Computed values

| Formula | System | Theory | Remark | Result |
|---|---|---|---|---|
| SiO$_2$(101) (α-cristobalite, 4.9 single silanols/nm²) | band of the bend of OH bonded to Ge (one mode per cell) at the reacting site before the step Ge-O-H* + HfCl4 → Ge-O-HfCl3* + HCl (earlier: GeCl4 binds at O-H and loses Cl as HCl, then H2O replaces the grafted group's Cl with OH, releasing HCl (three times)), 1.6 nm² per periodic cell | PBEsol | not checked against measurements; rough, from few k-points | infrared intensity (per cell, summed over both in-plane directions) 87 km/mol |
| (0001) face of beta-Si$_3$N$_4$ carrying 6.0 NH$_2$ sites and 6.0 NH sites per nm² | band of the rock of NH2 bonded to Hf and Si (mixed with the twist of NH2 bonded to Hf and Si; one mode per cell) at the reacting site before the step N-H* + N-HfCl3* → (N)2HfCl2* + HCl (earlier: HfCl4 binds at N-H and loses Cl as HCl), 1.5 nm² per periodic cell | r²SCAN+rVV10 | not checked against measurements | infrared intensity (per cell, field normal to the surface) 0.0 km/mol |